{"formula": "hexagonal AlPt", "sg": "P6₃/mmc, No. 194", "xc": "r2SCAN", "shear modulus [GPa]": 40, "Young's modulus [GPa]": 110}
{"formula": "tetragonal Zr₂RbOTeSe", "sg": "P4/mmm, No. 123", "xc": "r2SCAN+rVV10", "shear modulus [GPa]": 28, "Young's modulus [GPa]": 70}
{"formula": "trigonal B₃S₄Br", "sg": "P3₁21, No. 152", "xc": "r2SCAN", "shear modulus [GPa]": 1, "Young's modulus [GPa]": 3}
{"formula": "half-Heusler RhScTe", "xc": "r2SCAN", "shear modulus [GPa]": 52, "Young's modulus [GPa]": 137}